At the G0W0@ωB97X-D3(BJ)//ωB97X-D3(BJ) level, gaseous SiCl2(NCO) (name: dichloro(isocyanato)silicon) (remark: not checked against measurements) shows an IE of occupied level 7, numbered from the top with degenerate levels merged of 13.0 eV, an IE of occupied level 8, numbered from the top with degenerate levels merged of 13.4 eV, an IE of occupied level 9, numbered from the top with degenerate levels merged of 13.8 eV, an IE of occupied level 10, numbered from the top with degenerate levels merged of 14.7 eV, an IE of occupied level 11, numbered from the top with degenerate levels merged of 15.9 eV and an IE of occupied level 12, numbered from the top with degenerate levels merged of 16.3 eV.

According to G0W0@ωB97X-D3(BJ)//ωB97X-D3(BJ), gaseous ZrCl4(OH2) (name: aquatetrachlorozirconium) (remark: not checked against measurements) has an IE of occupied level 7, numbered from the top with degenerate levels merged of 13.1 eV, an IE of occupied level 8, numbered from the top with degenerate levels merged of 13.4 eV, an IE of occupied level 9, numbered from the top with degenerate levels merged of 15.1 eV, an IE of occupied level 10, numbered from the top with degenerate levels merged of 17.4 eV, an IE of occupied level 11, numbered from the top with degenerate levels merged of 21.1 eV and an IE of occupied level 12, numbered from the top with degenerate levels merged of 24.4 eV.

According to G0W0@ωB97X-D3(BJ)//ωB97X-D3(BJ), gaseous IrOCl4 (name: tetrachlorooxoiridium) (remark: not checked against measurements) has an IE of occupied level 7, numbered from the top with degenerate levels merged of 11.9 eV, an IE of occupied level 8, numbered from the top with degenerate levels merged of 12.9 eV, an IE of occupied level 9, numbered from the top with degenerate levels merged of 13.6 eV, an IE of occupied level 10, numbered from the top with degenerate levels merged of 14.1 eV, an IE of occupied level 11, numbered from the top with degenerate levels merged of 15.2 eV and an IE of occupied level 12, numbered from the top with degenerate levels merged of 15.6 eV.

At the G0W0@ωB97X-D3(BJ)//ωB97X-D3(BJ) level, gaseous InH(NH2) (name: amidohydridoindium) (remark: not checked against measurements) shows an IE of occupied level 7, numbered from the top with degenerate levels merged of 15.8 eV, an IE of occupied level 8, numbered from the top with degenerate levels merged of 24.0 eV, an IE of occupied level 9, numbered from the top with degenerate levels merged of 24.5 eV and an IE of occupied level 10, numbered from the top with degenerate levels merged of 25.9 eV.